First-principles data

compound & symmetry & system & theory & result \\
\hline
AuAsO₄(100) & I-4 & 12.1 Å thick layer & r2SCAN meta-GGA & CBM depth below vacuum 6.2 eV \\
intermetallic La₂Zn₃Al₆ & P31m & Hf-on-La substitution (HfLa), on 1 of 6 sublattice sites & HSE06 hybrid DFT & substitution energy 2.1 eV \\
intermetallic AgCu₈Sn₃ & C2 & neutral Ag on the Sn site (AgSn) (next to 12 Cu), 48-atom supercell, elemental reference states & PET-MAD-S 1.6 (machine-learned potential) & energy of formation 0.1 eV \\
WAl & - & (001) film, about 11 Å thick, with Si for the outermost Al & r2SCAN meta-GGA & calculated bandgap energy 0.0 eV \\
TiNbMo4 & Cmmm & (100) surface, 8.9 Å film & HSE06 hybrid DFT & electron work function 4.5 eV \\
LaNiAgSi2 & P4/nmm & - & r2SCAN+rVV10 & N(E) within ~0.4 eV of EF 0.349 states/eV per atom \\
titanium tin carbide (Ti₃SnC) & C2/m & vanadium-on-Ti substitution (site 2 of 2), on 1 of 18 sublattice sites & GAM & N(E) within ~0.4 eV of EF 0.933 states/eV per atom \\
ordered Sc₀.₁₂₅In₀.₈₇₅N & C2/m & C-on-N substitution (CN) (site 1 of 4), on 1 of 16 sublattice sites & HSE06 hybrid DFT & calculated maximum bandgap in the neighbourhood of the Fermi energy 0.264 eV; calculated gap between the highest occupied and lowest unoccupied levels 0.000 eV; maximum spin magnetic moment on a single atom 0.244 Bohr magnetons \\